Computed values

| formula | symmetry | system | method | remark | computed minimum direct band gap [eV] |
|---|---|---|---|---|---|
| trigonal Hf$_{2}$S$_{3}$Se | No. 156 | - | HSE06 | - | 2.182 |
| trigonal Ti$_{2}$ZrS$_{6}$ | No. 164 | using the Hf$_{2}$ZrS$_{6}$ cell parameters | LDA | doubtful: the gap is so narrow that the bands may be crossed or inverted | 0.142 |
| trigonal WGeSi$_{2}$O$_{8}$ | No. 156 | - | PBE0@PBE | - | 4.341 |
| cubic SnC$_{7}$ | No. 215 | - | PBE0@PBE | - | 3.113 |